Formula, Case, Functional, Remark, Result
gas-phase reaction Nb((CH3)3CN)(N(CH3)2)3 → Nb((CH3)3CN)(N(CH3)2)2 + N(CH3)2, -, ωB97M(2)//PBE0-D3(BJ), not checked against measurements, molar enthalpy of reaction at 298 K 353.1 kJ mol⁻¹
single gas-phase pair of neutral P and Hf atoms, "lowest state found, impact parameter b = 0, vs. Ecm", scalar-relativistic r2SCAN, "not checked against measurements; lacks spin-orbit coupling, which matters here", r_min at 1 eV 1.724 Å; r_min at 3 eV 1.665 Å; r_min at 10 eV 1.520 Å; r_min at 30 eV 1.306 Å; r_min at 100 eV 1.039 Å; r_min at 300 eV 0.801 Å
"atomic O adsorbed on 4H-SiC(0001), with one H on each top Si atom", coverage of 1.02 nm⁻², rev-vdW-DF2//r2SCAN+rVV10, "not checked against measurements; at best metastable, as a reacted form is lower in r2SCAN+rVV10; a bond of the surface opens", binding energy to the surface (negative if bound) -3.53 eV; E_ads (vs. ½ O₂) -0.45 eV
reaction Ru(Me-amd)2(CO)* → Ru(Me-amd)(CO)* + Me-amd* on Ru(10-11), "Me-amd: N,N'-dimethylacetamidinate", optB88-vdW//rev-vdW-DF2, "this method puts whole depositions too far uphill; close to its periodic image, so may depend on the cell's size", "surface reaction energy ΔE, each adsorbate in its own cell -0.41 eV"